Calculated properties

According to vdW-DF2, neutral Nb_{Al} in AlNb2V3 in #166 (24-atom supercell, referenced to the pure elements) has a defect formation enthalpy ΔH_f of 1.15 eV.
According to r2SCAN+rVV10, neutral V_{Se} (site 2 of 3) in MoSe3Te5W3 in #8 (24-atom supercell, referenced to the pure elements) has a defect formation enthalpy ΔH_f of 3.50 eV.
According to mBEEF, a neutral Hf vacancy in Y2HfRh2 in P4/mbm (30-atom cell, from the pure elements) (remark: doubtful: it includes the strain energy of another functional's geometry) has a defect formation enthalpy ΔH_f of 1.70 eV.
At the DFT (PBEsol) level, neutral Cu_{Te} in a sheet of Cl6Cu2Te (36-atom supercell, referenced to the pure elements) shows a defect formation enthalpy ΔH_f of 0.87 eV.
At the DFT-LDA level, neutral V_{N} (site 3 of 6) in AlGa2N3 in #6 (24-atom supercell, referenced to the pure elements) (remark: doubtful: it includes the strain energy of another functional's geometry) shows a defect formation enthalpy ΔH_f of 4.11 eV.
According to DFT (PBEsol), neutral Sb_{Ga} (site 5 of 5) in AsGa5InSb5 in #156 (36-atom supercell, referenced to the pure elements) has a defect formation enthalpy ΔH_f of 1.73 eV.
At the GAM level, neutral V_{Pd} (site 2 of 5) in InMgPd14 in #123 (32-atom supercell, referenced to the pure elements) (remark: doubtful: it includes the strain energy of another functional's geometry) shows a defect formation enthalpy ΔH_f of 1.17 eV.
At the PET-MAD-S 1.6 (machine-learned potential) level, neutral Ge_{Pd} in Ge2IrPd in #31 (32-atom supercell, referenced to the pure elements) shows a defect formation enthalpy ΔH_f of 2.42 eV.
At the PET-OMat-S (machine-learned potential) level, a neutral Cr vacancy in V2MoCr in P4/mmm (32-atom cell, from the pure elements) shows a defect formation enthalpy ΔH_f of 3.01 eV.
According to DFT (PBEsol), neutral V_{C} (site 1 of 3) in C5NNb6 in #162 (36-atom supercell, referenced to the pure elements) has a defect formation enthalpy ΔH_f of 0.43 eV.
According to r2SCAN+SOC, neutral B_{i} in In3Ir2Mg3Rh in #189 (27-atom supercell, referenced to the pure elements) (remark: doubtful: it includes the strain energy of another functional's geometry) has a defect formation enthalpy ΔH_f of -0.86 eV.
According to PET-OMat-S (machine-learned potential), neutral Zn_{i} in AsCu3S4 in #215 (32-atom supercell, referenced to the pure elements) (remark: doubtful: a label or description may not fit the structure that was computed) has a defect formation enthalpy ΔH_f of 0.22 eV.
According to DFT (PBEsol), neutral V_{Te} (site 3 of 4) in Te12Th7 in #174 (Te-rich limit, 38-atom supercell) has a defect formation enthalpy ΔH_f of 3.09 eV.
According to TM, a neutral N interstitial in Ir2NiCu2Al3 in Cmm2 (32-atom cell, from the pure elements) (remark: doubtful: it includes the strain energy of another functional's geometry) has a defect formation enthalpy ΔH_f of 1.29 eV.
According to optB88-vdW, neutral V_{Mg} (next to 12 Mg) in Mg14SnY in #187 (32-atom supercell, referenced to the pure elements) (remark: doubtful: it includes the strain energy of another functional's geometry) has a defect formation enthalpy ΔH_f of 0.94 eV.
At the SevenNet-l3i5 (machine-learned potential) level, a neutral O interstitial in Ge4SSeTe2 in R3m (32-atom cell, from the pure elements) (remark: doubtful: the cells may differ in a second way, such as a distortion that only some of them made, so their differences needn't come from the stated change) shows a defect formation enthalpy ΔH_f of -1.57 eV.
According to vdW-DF-cx, a neutral Sn vacancy (site 4 of 4) in Sn4GeSi7 in Cm (36-atom cell, from the pure elements) (remark: doubtful: it includes the strain energy of another functional's geometry) has a defect formation enthalpy ΔH_f of 0.42 eV.
According to DFT (PBEsol), a neutral H interstitial in MgCd3Zn2O6 in Cm (24-atom cell, from the pure elements) has a defect formation enthalpy ΔH_f of 0.02 eV.
According to DFT (PBEsol), neutral V_{Ru} (next to 1 Pt, 5 Ru and 7 Ta) in PtRu6Ta5 in #12 (24-atom supercell, referenced to the pure elements) (remark: doubtful: it relaxed to a cell whose proportions differ from the given one's by over 8%) has a defect formation enthalpy ΔH_f of 2.18 eV.
According to r2SCAN+SOC, neutral Y_{In} in AuInY in #157 (27-atom supercell, referenced to the pure elements) (remark: doubtful: it includes the strain energy of another functional's geometry) has a defect formation enthalpy ΔH_f of 0.51 eV.
According to PET-MAD-S 1.6 (machine-learned potential), neutral V_{Sb} (5-fold site) in AgLa2Pd4Sb3 in #115 (30-atom supercell, referenced to the pure elements) has a defect formation enthalpy ΔH_f of 2.14 eV.
According to r2SCAN meta-GGA, a neutral S-on-Nb antisite (site 1 of 2) in Nb6InS8 in P3 (30-atom cell, from the pure elements) has a defect formation enthalpy ΔH_f of 3.52 eV.
According to DFT (PBEsol), neutral V_{In} in In2MnZr6 in #189 (27-atom supercell, referenced to the pure elements) has a defect formation enthalpy ΔH_f of 2.78 eV.
According to r2SCAN meta-GGA, neutral Nb_{Mo} (site 2 of 2) in a sheet of Mo2NbSe6 (27-atom supercell, referenced to the pure elements) has a defect formation enthalpy ΔH_f of -0.58 eV.